{"compound": "Li₃₂Hf₁₆AsN₃₁", "space_group": "P3m1", "method": "r2SCAN meta-GGA", "density [g/cm³]": 7.34, "energy above competing phases [meV/atom]": 50, "cohesive energy [eV/atom]": 5.11}
{"compound": "AgMg₂InS₄", "space_group": "I4̄2m", "method": "r2SCAN+rVV10", "density [g/cm³]": 3.55, "energy above competing phases [meV/atom]": 30, "cohesive energy [eV/atom]": 3.82}
{"compound": "Y₂Mn₂B₇C", "space_group": "Pmc2₁", "method": "r2SCAN meta-GGA", "density [g/cm³]": 5.42, "energy above competing phases [meV/atom]": 55, "cohesive energy [eV/atom]": 6.03, "states at Fermi level [per eV per atom]": 0.16}
{"compound": "LaBi₃O₆", "space_group": "P1", "method": "r2SCAN meta-GGA", "density [g/cm³]": 7.78, "cohesive energy [eV/atom]": 4.66}
{"compound": "TbCrSi", "space_group": "P4/nmm", "method": "GGA-PBEsol", "density [g/cm³]": 7.34, "energy above competing phases [meV/atom]": 152, "states at Fermi level [per eV per atom]": 0.83}
{"compound": "CdZnGe₂O₆", "space_group": "C2/c", "method": "r2SCAN meta-GGA", "density [g/cm³]": 5.84, "energy above competing phases [meV/atom]": 13, "cohesive energy [eV/atom]": 4.43}
{"compound": "RbBa4Nb13O22", "space_group": "I4mm", "method": "r2SCAN meta-GGA", "density [g/cm³]": 6.67, "energy above competing phases [meV/atom]": 28, "states at Fermi level [per eV per atom]": 0.19}
{"compound": "LuRh₂Cd₂", "space_group": "I4/mmm", "method": "r2SCAN meta-GGA", "density [g/cm³]": 11.17, "energy above competing phases [meV/atom]": 67, "cohesive energy [eV/atom]": 3.97, "states at Fermi level [per eV per atom]": 0.33}
{"compound": "CeUSb₂", "space_group": "P4/mmm", "method": "r2SCAN meta-GGA", "density [g/cm³]": 7.88, "energy above competing phases [meV/atom]": 66, "cohesive energy [eV/atom]": 4.64, "states at Fermi level [per eV per atom]": 1.77}
{"compound": "LiZn₃S₃Cl", "space_group": "Pmn2₁", "method": "r2SCAN+rVV10", "density [g/cm³]": 3.54, "energy above competing phases [meV/atom]": 43, "cohesive energy [eV/atom]": 3.36}
{"compound": "KCu₁₅Zn₈Sn₈S₃₂", "space_group": "P4̄", "method": "r2SCANh", "density [g/cm³]": 4.46, "energy above competing phases [meV/atom]": 29}
{"compound": "LaAg₃₅", "space_group": "P4/mmm", "method": "r2SCAN meta-GGA", "density [g/cm³]": 10.12, "energy above competing phases [meV/atom]": 36, "cohesive energy [eV/atom]": 2.89, "states at Fermi level [per eV per atom]": 0.31}
{"compound": "Ba₄C₂₆F₅", "space_group": "P6̄", "method": "r2SCAN meta-GGA", "density [g/cm³]": 3.79, "energy above competing phases [meV/atom]": 19, "cohesive energy [eV/atom]": 6.93, "states at Fermi level [per eV per atom]": 0.23}
{"compound": "LaGaC₆", "space_group": "P6/mmm", "method": "r2SCAN+D4", "density [g/cm³]": 4.66, "energy above competing phases [meV/atom]": -10, "states at Fermi level [per eV per atom]": 0.11}
{"compound": "Ir₂TiAl", "space_group": "P4/mmm", "method": "r2SCAN meta-GGA", "density [g/cm³]": 13.36, "energy above competing phases [meV/atom]": 79, "cohesive energy [eV/atom]": 6.63, "states at Fermi level [per eV per atom]": 0.33}
{"compound": "LiMgCdAlS₄", "space_group": "Pc", "method": "r2SCAN+rVV10", "density [g/cm³]": 2.88, "energy above competing phases [meV/atom]": 10, "cohesive energy [eV/atom]": 3.95}
{"compound": "niobium(IV) carbide", "space_group": "P2/m", "system": "non-spin-polarized", "method": "r2SCAN meta-GGA", "density [g/cm³]": 7.74, "cohesive energy [eV/atom]": 7.40, "states at Fermi level [per eV per atom]": 0.335, "experiment": "NbC (B1, Fm-3m): cohesive energy = 1570 kJ/mol; NbC (cubic, Fm-3m): density = 7.82 g/cm³ (298 K)"}
{"compound": "SrLaZnSbO6", "space_group": "Pc", "method": "r2SCAN meta-GGA", "density [g/cm³]": 6.60, "energy above competing phases [meV/atom]": -2, "cohesive energy [eV/atom]": 5.24}
{"compound": "RhTaO₄", "space_group": "I4₁md", "method": "r2SCAN meta-GGA", "density [g/cm³]": 8.58, "energy above competing phases [meV/atom]": 12, "cohesive energy [eV/atom]": 6.28}
{"compound": "CsFe₁₄Co₁₂Ga₄", "space_group": "P4/mmm", "method": "r2SCAN meta-GGA", "density [g/cm³]": 7.33, "energy above competing phases [meV/atom]": 78, "cohesive energy [eV/atom]": 4.46, "states at Fermi level [per eV per atom]": 0.56}
{"compound": "CaTi2O4-type iron(II) chromite", "method": "r2SCAN+U", "density [g/cm³]": 5.54, "energy above competing phases [meV/atom]": 117, "experiment": "FeCr2O4 (Fd-3m): density = 4.97 g/cm³ (293 K)"}
{"compound": "Li₃Zn₄NbS₈", "space_group": "P4̄", "method": "r2SCAN meta-GGA", "density [g/cm³]": 3.20, "energy above competing phases [meV/atom]": 60, "cohesive energy [eV/atom]": 3.65}
{"compound": "Ba5Bi2Te2", "space_group": "Cmcm", "method": "r2SCAN+rVV10", "density [g/cm³]": 5.90, "energy above competing phases [meV/atom]": 91, "cohesive energy [eV/atom]": 3.90}
{"compound": "W₂ReSi", "space_group": "P4/nmm", "method": "r2SCAN meta-GGA", "density [g/cm³]": 16.48, "energy above competing phases [meV/atom]": 39, "cohesive energy [eV/atom]": 7.17, "states at Fermi level [per eV per atom]": 0.55}
{"compound": "InAlCl₄", "space_group": "P2₁/c", "method": "r2SCAN meta-GGA", "density [g/cm³]": 2.62, "energy above competing phases [meV/atom]": -52, "cohesive energy [eV/atom]": 3.44}
{"compound": "BaSrAlTaO6", "space_group": "P63/mmc", "method": "r2SCAN meta-GGA", "density [g/cm³]": 6.94, "energy above competing phases [meV/atom]": 42, "cohesive energy [eV/atom]": 6.54}
{"compound": "LiSc8(NH)(NH2)3F20", "space_group": "P1", "method": "r2SCAN meta-GGA", "density [g/cm³]": 2.78, "energy above competing phases [meV/atom]": 29, "cohesive energy [eV/atom]": 5.26}
{"compound": "CsWO₃F", "space_group": "P1̄", "method": "r2SCAN meta-GGA", "density [g/cm³]": 5.72, "energy above competing phases [meV/atom]": 8, "cohesive energy [eV/atom]": 5.60}
{"compound": "TaNi₂Pd", "space_group": "Pmmn", "method": "r2SCAN meta-GGA", "density [g/cm³]": 12.81, "energy above competing phases [meV/atom]": 31, "cohesive energy [eV/atom]": 5.70, "states at Fermi level [per eV per atom]": 0.34}
{"compound": "ScSiS₃", "space_group": "R3̄", "method": "r2SCAN+rVV10", "density [g/cm³]": 2.65, "energy above competing phases [meV/atom]": 40, "cohesive energy [eV/atom]": 5.06}
{"compound": "MgSc4(SH)2S6", "space_group": "Imm2", "method": "r2SCAN meta-GGA", "density [g/cm³]": 2.51, "energy above competing phases [meV/atom]": 40, "cohesive energy [eV/atom]": 4.75}
{"compound": "tetragonal TlF", "space_group": "P4/nmm", "method": "r2SCAN meta-GGA", "density [g/cm³]": 7.90, "energy above competing phases [meV/atom]": 9, "cohesive energy [eV/atom]": 3.34, "experiment": "TlF (Pbcm): density = 8.2 g/cm³, cohesive energy = 582 kJ/mol (heats of formation)"}